DFT results

| Formula | Symmetry | System | Method | Remark | Result |
|---|---|---|---|---|---|
| gas-phase dissociative electron attachment e⁻ + GeH2MeCl → GeH2Me⁻ + Cl | - | - | B2GP-PLYP-D3(BJ)//ωB97X-D3(BJ) | not checked against measurements | thermochemical threshold Eth(0 K) 2.91 eV |
| non-crystalline In–Ga–Zn oxide with [In]:[Ga]:[Zn] = 3:1:1 | - | O atom (bonded to 1 In and 3 Zn at 1.94 to 2.12 Å), pristine structure from quench run 3 | r²SCAN | such values missed their lab check; a learned potential made the glass | ¹⁷O quadrupole coupling C_Q (eQV_zz/h) 3.07 MHz; asymmetry parameter of the nuclear quadrupole interaction 0.13 |
| dissociative electron ionisation of an isolated ZrF3Cl molecule giving neutral ZrF2Cl, F⁺ and 2 outgoing electrons | - | - | ωB97M-V//ωB97X-D3(BJ) | not checked against measurements | thermochemical threshold Eth(0 K) 24.05 eV |
| TiO2(101) (anatase, clean surface) | - | ordered monolayer of the phosphonic acid C18H39O3P (R-PO(OH)2 → RPO3H* + H*, R = octadecyl, H* on a surface anion), packing density 5.17 molecules/nm², 2 per supercell | rev-vdW-DF2 | not checked against measurements; protons moved, so the layer isn't quite the equation's product | grafting energy per molecule from the vapour onto the ungrafted surface (favourable when negative) -3.35 eV; grafting energy per unit area from the vapour onto the ungrafted surface (negative = favourable) -17.3 eV/nm² |
| slab of Ge(110) whose top-layer atoms are each capped with one H | - | etch step (*Ge)(*GeH)2GeH + HBr(g) → (*Ge)(*GeH)GeHBr + *GeH2 (HBr breaking the Ge-Ge chain bond), 1.36 nm² surface cell | HSE06-D3(BJ)//r²SCAN+rVV10 | its k-points omit Γ, so the gap may be too wide | theoretical electronic gap of the starting thin slab model, counting surface states 2.47 eV; highest occupied orbital energy of the initial slab on the absolute vacuum scale -5.14 eV; lowest unoccupied level of the slab relative to the vacuum level before reaction -2.67 eV; theoretical energy gap Eg of the thin slab with its surface states at the transition state 2.03 eV; theoretical E_gap (thin slab, incl. surface states, products adsorbed) 2.37 eV |
| InGaZnO4 in a low-density amorphous state at 5.53 g/cm³ | - | O atom (bonded to 2 Ga and 2 Zn at 1.86 to 2.24 Å), pristine structure from quench run 6 | HSE06 on r²SCAN geometries | such values missed their lab check; a learned potential made the glass | ¹⁷O quadrupole coupling C_Q (eQV_zz/h) -2.19 MHz |
| amorphous SiO2 with an amorphous ZrO2 overlayer | - | O atom (bonded to 1 Si at 1.59 Å and 1 Zr at 2.07 Å with an angle of 127°; 0.5 Å into the amorphous ZrO2 from the interface) in a stack | PBEsol ΔSCF on HSE06 geometries | atoms' shifts narrowly missed their lab check; one small model of the interface | O 1s core-level shift with respect to the mean binding energy in the a-ZrO2 interior 0.23 eV; initial-state O 1s CLS (vs. a-ZrO2 interior average) -0.52 eV; O 1s final-state shift vs. the mean BE inside the a-ZrO2 layer 0.75 eV |
| interstitial H in a stack of amorphous SiO2 between Mo(110) electrodes with 1.8 more O per nm² | - | 1.0 Å from the electrode's outer plane at interface 1, 8.9×10¹³ per cm² | LAK | one site in one model | ΔN_Bader of the electrode due to the defect (positive for electrons gained) -0.50; Q_Bader(H) -0.52 e |
| HfI3 adsorbed on Si-terminated HfSi(210) (axes b < c < a) | - | - | rev-vdW-DF2 | this method missed its lab check | ΔE_ads (negative for stable adsorption) -4.46 eV; formation energy referenced to solid Hf and gas-phase HI and H2 -6.53 eV |
| (0001)-oriented graphite | - | one impact of a neutral 14 eV Ar atom, angle to normal: 45°, impact parameters: 1.42 Å and 0.43 Å (two top-layer C atoms), slab temperature: 0 K, depth origin: topmost host atom, positive downward | r²SCAN molecular dynamics | one trajectory, not a mean | instantaneous separation r between the projectile and its nearest neighbour at 1.3 fs 3.47 angstrom; instantaneous separation r between the projectile and its nearest neighbour at 9.2 fs 2.93 angstrom; instantaneous separation r between the projectile and its nearest neighbour at 17.2 fs 2.41 angstrom; instantaneous separation r between the projectile and its nearest neighbour at 25.7 fs 2.09 angstrom; instantaneous separation r between the projectile and its nearest neighbour at 31.5 fs 2.10 angstrom; instantaneous separation r between the projectile and its nearest neighbour at 35.7 fs 2.04 angstrom |
| rhodium aluminide (RhAl) | Pm-3m, No. 221 | free-standing (111) nanofilm (thickness 1.8 nm), 21-atomic-layer slab, Al termination on both surfaces, 300 K, current ∥ [10-1] | PBEsol + non-self-consistent spin-orbit coupling on rescaled r²SCAN geometries | not checked against measurements | width-normalized ballistic conductance at ΔEF = -0.2 eV 9.94 G₀/nm; width-normalized ballistic conductance at ΔEF = -0.1 eV 10.2 G₀/nm; width-normalized ballistic conductance at ΔEF = +0.1 eV 10.2 G₀/nm; width-normalized ballistic conductance at ΔEF = +0.2 eV 9.05 G₀/nm |
| gas-phase reaction In(NMe2)(OH)2 → In(OH)2 + NMe2 | - | - | a collision-limit estimate on ωB97M-V//PBE0-D3(BJ) | not checked against measurements | upper-bound log10 k(p→∞) at 200 °C, with k in s⁻¹ -5.6; upper-bound log10 k(p→∞) at 300 °C, with k in s⁻¹ -1.3; upper-bound log10 k(p→∞) at 400 °C, with k in s⁻¹ 1.8 |
| MoSi2 | I4/mmm | F on Si's site | RPBE + defect scattering theory | not checked against measurements; only the initial slope, as a whole at.% may add far less; may not be converged with the cell's size | isotropic average of the dilute-limit defect resistivity per at.% 225 μΩ cm per at.% |
| the aqueous cleavage of the Si-O bond of Si(CH3)(OH)2-OSi(OH)3 (a cluster model of a low-k organosilicate) by HF with H3O⁺ | - | 3 further explicit waters, etchant at 1 mol/L, its parts already together, an alternative to the lowest path found, associative path | ωB97M-V/C-PCM//B3LYP-D4 | this method missed its lab check | largest free energy barrier at 25 °C measured from the reactants or any preceding minimum 64.7 kJ/mol |
| second transition state for Si-N bond cleavage in the silicon nitride cluster model Si(NHSiH3)(NH2)2-NHSiH3 by H3PO4 in water | - | 3 further explicit waters, etchant at 1 mol/L, associative path; at this point: 2 H transfers | ωB97M-V/SMD//B3LYP-D4 | - | Wiberg bond index of the Si–N bond to the leaving group 0.62; IAO atomic charge at the Si centre 1.71 e; IAO-derived partial atomic charge on the N being displaced -1.08 e |
| O2/hydroxylated m-HfO2(-111), OH density 2.3 nm⁻² terminal and 2.3 nm⁻² bridging | - | not dissociated, surface concentration 0.76E14 cm-2 | HSE06-D3//r²SCAN+rVV10 | not checked against measurements | binding energy to the surface (negative if bound) -0.20 eV |
| beta-silicon nitride | P63/m, No. 176 | antimony at the nitrogen position, N site with 3 Si ligands, mean bond length 1.74 Å, net spin moment 1 μB when the charge is +3 and 0 μB when it is +2, metastable geometry at charge +2 | HISS | it has rearranged away from the named sites; such barriers missed their lab check, and real ones can be far lower | classical activation energy for hole capture at charge +2, from the CC diagram 0.00 eV; hole capture barrier from Marcus theory (initial charge state +2) 0.00 eV |
| cyclo[CCHCCHCH] adsorbed on N-terminated ε-TaN(10-11) | - | - | rev-vdW-DF2 | - | Bader charge on the adsorbate (net) -1.61 e; work function change upon adsorption at one adsorbate per 1.12 nm² 0.10 eV; ω_max of the adsorbate (harmonic) 3125 cm⁻¹ |
| [Ni(H2O)6]²⁺ + C4H5NO4²⁻ = [Ni(C4H5NO4)(H2O)3] + 3 H2O (aqueous) | - | ligand, in any protonation state: iminodiacetate | ωB97M-V/SMD//B3LYP-D4 with 12 explicit outer waters | this method missed its lab check; the method's mean absolute error on like measurements is 1.8 log units; a structure keeps a stray imaginary mode | binding constant expressed as log10 K at 25 °C 13.3; standard free energy of reaction (ΔG°_r, 25 °C) -76.1 kJ/mol |
| Rh(CH3)(PF3)2* fragmentation step giving Rh(PF3)2* + CH3* on an Rh(111) slab | - | - | rev-vdW-DF2 | this method missed its lab check; DFT didn't follow the whole path | activation energy (Ea) relative to the adsorbed reactant state 0.21 eV |
| the reaction CH2C(O)O* + O* → CHC(O)O* + OH* on Mo(110) | - | - | rev-vdW-DF2 | - | breaking C-H bond distance at the TS 1.65 angstrom; transition-state H–O distance for the bond being formed 1.18 angstrom; rigid-slab imaginary frequency at the first-order saddle point, given as a positive number 1277 cm⁻¹; net Bader charge of the adsorbate at the transition state -2.22 e; ZPE(TS) − ZPE(reactant state) -0.15 eV |
| substitutional Hf on the W site next to S vacancy in freestanding 2H-WS2 monolayer | - | - | rev-vdW-DF2 | depends on the cell's size; such values missed their lab check | transition level ε(+/0) measured from the VBM -0.23 eV; donor ionization energy (+/0) 2.10 eV; charge-state transition energy E(+1/0) on the absolute vacuum scale -6.16 eV |
| zinc-blende SiGe | - | phosphorus at the silicon position, ordered alloy phase, net charge +1 | r²SCAN | such values missed their lab check; metastable, as the same atoms form a lower defect; one k-point can split like atoms by about 0.3 eV; the frozen core may make Si's shifts 10 to 20% too large | initial-state contribution to the Si 2p XPS binding-energy shift from the pristine crystal, averaged over 11 atoms 3.9 Å from the defect centre 0.29 eV |
| Li5In4 | P-3m1 | r2SCAN structure | GGA-PBEsol | - | Sharvin conductance per unit area through the (0001) plane 0.319 ×10¹⁵ S/m²; Sharvin conductance per unit area through the (10-10) plane 0.317 ×10¹⁵ S/m²; Sharvin conductance per unit area through the (11-20) plane 0.320 ×10¹⁵ S/m²; Sharvin conductance per unit area through the (10-11) plane 0.315 ×10¹⁵ S/m² |
| zeta-Fe2N-type divanadium carbide | - | - | rev-vdW-DF2 | not checked against measurements | harmonic ΔG of formation at 200 °C -0.506 eV/atom; harmonic ΔG of formation at 300 °C -0.500 eV/atom; harmonic ΔG of formation at 400 °C -0.495 eV/atom |
| electron-impact fragmentation of Al(SiCl3)Cl2 gas into the positive ion AlCl2⁺ and the negative ion SiCl3⁻ | - | - | CCSD(T)//ωB97X-D3(BJ) | not checked against measurements | thermochemical threshold Eth(0 K) 7.96 eV |
| Co_6 on α-cristobalite SiO2(101) with 4.9 F/nm² | - | lowest-energy flat-lying configuration | r²SCAN+rVV10 | - | min. d(Co–Co), intracluster 2.26 angstrom; shortest distance to a surface O atom 2.29 angstrom; Bader charge transfer from the cluster to the support (positive when the cluster loses electrons) 0.22 e; cluster net spin magnetic moment from Hirshfeld analysis 12.0 μB; E_adh (vs. isolated cluster at its as-adsorbed geometry, positive if bound) 1.01 eV |
| Ru(0001) with 4.0×10¹⁴ cm⁻² Cl adsorbed on the terrace | - | etch step *RuCl3 + *Cl → RuCl4(g) (the Ru is an adatom, and takes Cl from the terrace), 1.01 nm² surface cell | RPBE//r²SCAN+rVV10 | not checked against measurements; a structure isn't fully relaxed; the open-shell product is less sure | reaction energy of the product desorption step 3.47 eV; desorption energy of the gas-phase product from its most stable adsorbed configuration found 3.62 eV |
| binding equilibrium C6H5O7³⁻ + [Sr(H2O)9]²⁺ ⇄ [Sr(C6H5O7)(H2O)5]⁻ + 4 H2O (aqueous) | - | ligand, in any protonation state: citrate | r²SCAN-D4/SMD//B3LYP-D4 with no outer waters | the same calculation in ωB97M-V/SMD missed its lab check; the method's mean absolute error on like measurements is 8.8 log units | binding constant expressed as log10 K at 25 °C 11.9 |
| amorphous HfSiO4 | - | reaction Hf-O + H2 → Hf-H + H-O of one molecule with one Hf-O bond, at one 2.07 Å bond picked as typical, with the attacked Hf bonded to 6 O, and the leaving O to 1 Si and 2 Hf at angles of 100° and 141° to the bond | transition-state theory on r²SCAN+rVV10 | not checked against measurements; a learned potential made the glass; rough, as the saddle's unstable mode wasn't resolved; the attacked bond doesn't fully break; no tunnelling or back reaction | log₁₀(k0/s⁻¹) at 25 °C, with the zero-point term absorbed into the prefactor k0 10.4; log₁₀(k0/s⁻¹) at 400 °C, with the zero-point term absorbed into the prefactor k0 10.9; log₁₀(k0/s⁻¹) at 900 °C, with the zero-point term absorbed into the prefactor k0 11.0 |
| niobium (Nb) | Im-3m, No. 229 | substitutional molybdenum dopant | r²SCAN | - | Bader charge on Mo -0.75 e; Mo magnetic moment 0.0 μB; defect relaxation volume -2.7 Å³; closest Mo-Nb contact 2.81 angstrom |
| amorphous InGaO_x (In/Ga = 1/5) | - | Ga atom (bonded to 5 O; 3.92 Å from the defect) at an O vacancy (charge 0; the missing O was bonded to 3 Ga; nearest metals Ga at 1.5 Å, Ga at 1.6 Å, Ga at 2.3 Å, In at 3.1 Å and Ga at 3.4 Å) | HSE06 on r²SCAN geometries | such values missed their lab check; a learned potential made the glass | quadrupole interaction constant C_Q of the ⁷¹Ga nucleus -15.9 MHz |